DFT results

| crystal | space group | system | method | remark | intragrain lattice thermal conductivity along a for a grain size of 100 nm [W/m·K] | single-grain lattice thermal conductivity κl (b axis, 100 nm grain) [W/m·K] | lattice thermal conductivity along the c axis within a single 100 nm grain [W/m·K] |
|---|---|---|---|---|---|---|---|
| tristrontium dibismuthide | R-3 | T = 600 K | r2SCAN+rVV10 | metallic, and in good metals electrons carry most of the heat; the lattice part leaves out scattering by electrons, so may be too high | 0.46 | 0.46 | 0.42 |
| angelellite (Fe4O3(AsO4)2) | - | T = 300 K | r2SCAN+U | - | 4.3 | 4.8 | 3.5 |
| SRO | P21/m | T = 600 K | DFT-r2SCAN | - | 1.6 | 5.7 | 2.1 |
| Ba2Cu3O5 | Cmmm | T = 600 K | DFT-r2SCAN | - | 2.9 | 2.0 | 1.3 |
| KGdP4O12 | C2/c | T = 300 K | DFT-r2SCAN | - | 1.2 | 1.0 | 1.0 |
| MnPtAsO6 | C2/c | T = 300 K | r2SCAN+U | - | 10 | 9.5 | 3.6 |
| MgPdO3 | R3c | T = 600 K | DFT-r2SCAN | - | 9.4 | 9.4 | 11 |
| alpha-copper(II) orthovanadate | P-1 | T = 600 K | DFT-r2SCAN | - | 2.3 | 1.4 | 2.0 |
| InCrF6 | R-3 | T = 600 K | r2SCAN+U | - | 2.4 | 2.4 | 3.2 |
| fibrous red phosphorus | P-1 | T = 300 K | r2SCAN+rVV10 | - | 2.8 | 7.9 | 2.4 |
| SrPdWO6 | P312 | T = 300 K | DFT-r2SCAN | - | 4.0 | 4.0 | 2.2 |
| Ca3Ga2Sn2SiO12 | I41/acd | T = 600 K | DFT-r2SCAN | - | 2.5 | 2.5 | 3.0 |
| TaO(AsO4) | P4/n | T = 600 K | DFT-r2SCAN | - | 3.9 | 3.9 | 4.1 |
| Ni2PtS6 | C2/m | T = 300 K | r2SCAN+rVV10 | - | 1.8 | 38 | 14 |
| BaCu2O3 | Cmmm | at 600 K | DFT-r2SCAN | - | 3.5 | 2.7 | 1.3 |
| GaSiS3 | P-31m | T = 300 K | r2SCAN+rVV10 | - | 3.1 | 3.1 | 0.82 |
| La2Zr2O5S2 | I4/mmm | T = 600 K | DFT-r2SCAN | - | 3.5 | 3.5 | 1.4 |
| YTiSi2O7 | C2 | at 600 K | r2SCAN+U | - | 3.7 | 2.4 | 3.1 |
| ordered Ba0.2Sr0.8Te | I4/mmm | T = 300 K | r2SCAN+rVV10 | - | 5.6 | 5.6 | 2.9 |
| MnThTe3 | Cmcm | T = 300 K | r2SCAN+rVV10 | - | 1.0 | 0.57 | 1.2 |
| AlGeP | P3m1 | T = 600 K | DFT-r2SCAN | - | 14 | 14 | 5.0 |
| FeInF6 | P-31c | at 300 K | r2SCAN+U | - | 2.7 | 2.7 | 5.1 |
| Li3Ga(BO3)2 | P-1 | T = 300 K | DFT-r2SCAN | - | 5.1 | 2.5 | 2.8 |
| Ga2GeO5 | Cmcm | T = 300 K | DFT-r2SCAN | - | 3.2 | 2.7 | 3.9 |
| calcium metagermanate garnet | - | T = 300 K | DFT-r2SCAN | - | 3.3 | 3.3 | 3.2 |
| Mg3ZnO4 | Cmmm | at 300 K | DFT-r2SCAN | - | 10 | 8.9 | 13 |
| ZrP2Se6 | R3 | T = 600 K | r2SCAN+rVV10 | - | 1.1 | 1.1 | 0.33 |
| CsHoZnSe3 | Cmcm | T = 600 K | r2SCAN+rVV10 | - | 1.1 | 0.30 | 0.67 |
| Ca2YBiO6 | R3 | at 600 K | DFT-r2SCAN | - | 2.9 | 2.9 | 2.6 |
| Cs3Mo2Br9 | P63/mmc | T = 300 K | r2SCAN+U+rVV10 | - | 0.36 | 0.36 | 0.39 |
| alpha-Zr2N2S | - | T = 300 K | DFT-r2SCAN | - | 13 | 13 | 5.5 |
| Sr3Cu2O5 | Immm | T = 600 K | DFT-r2SCAN | - | 2.5 | 3.5 | 2.5 |